Formula; Symmetry; System; Functional; Remark; Result
K1 O2 Tl1; #166; Ga substituting for Tl (Ga_Tl), 1 in 13; MACE-MPA-0 (machine-learned potential); -; substitutional energy -2.16 eV
Mg1 P1 Sn1; -; film, in (10-11) orientation,, about 8 Å thick (on the ordered crystal's own axes), with Ge for the outermost Sn; PBEsol; -; "mean nearest-neighbor separation 2.408 angstrom; geometric thickness (center to center of the outermost atoms) 6.296 angstrom; substituent–host nearest-neighbor distance in the film 2.267 angstrom"
(11-20)-oriented Co2 Ge2 Ni1 Pd1 surface; #156; 6.0 Å film; HISS; doubtful: it includes the strain energy of another functional's geometry; surface energy per unit area 0.97 J m-2
(110)-oriented Bi1 La1 Ni1 surface; #216; 11.7 Å film; HSEsol; doubtful: it includes the strain energy of another functional's geometry; surface energy per unit area 1.05 J m-2
Co2 Rh3 Ru2 Ti1; #25; -; PBEsol; -; calculated E_gap 0.00 eV
(11-20)-oriented Ge4 Pd1 Pt2 surface; #166; 4.0 Å film; AM05; doubtful: it includes the strain energy of another functional's geometry; surface energy per unit area 0.99 J m-2
Ni8 Ru1; #139; -; PBEsol; -; "single-crystal elastic constant C13 189.8 GPa; single-crystal elastic constant C33 324.2 GPa; single-crystal elastic constant C44 152.0 GPa; largest local spin magnetic moment μ_spin 0.990 μ_B; Poisson's ratio (Voigt–Reuss–Hill average) 0.299; longitudinal sound velocity vl (polycrystalline) 6.242 km s⁻¹"
(100)-oriented Si4 W3 surface; #139; 7.9 Å film; v2-sregTM; -; density of states within about 0.2 eV of the Fermi energy 0.544 states/eV per atom
Ag1 Ga3 Sr2; #69; Zn substituting for Ga (Zn_Ga) (site 1 of 2), 1 in 18; SevenNet-l3i5 (machine-learned potential); -; substitutional energy 0.35 eV
(10-10)-oriented ordered PbSn2S1.5Se1.5 surface; #164; 7.2 Å film; r2SCAN; -; "mean nearest-neighbor separation 2.707 angstrom; distance between the top and bottom atomic planes of the slab 6.358 angstrom; smallest interatomic separation 2.623 angstrom"
D019 MoCo3; P63/mmc; -; HSE12s; -; "total spin magnetic moment of the cell 37.67 μ_B; largest local spin magnetic moment μ_spin 2.103 μ_B"
(11-20)-oriented Ge1 Hg1 S1 surface; #156; 10.7 Å film; r²SCAN+SOC; -; ionization potential 5.42 eV
Al3 Au1 Pt2 Zr3; #157; Fe substituting for Pt (Fe_Pt), 1 in 6; PBEsol; -; substitutional energy 1.69 eV
Si2CGe; C2/m; (010) surface, 7.0 Å film; MACE-MPA-0 (machine-learned potential); -; surface energy per unit area 0.75 J m-2
(11-20)-oriented ordered Mg0.25Zn0.75S0.75Se0.25 surface; #156; 5.8 Å film; r2SCAN; -; conduction band minimum below the vacuum level 3.13 eV
Mo1 Rh5 V4; #123; -; PBEsol; -; E_f -0.34 eV per atom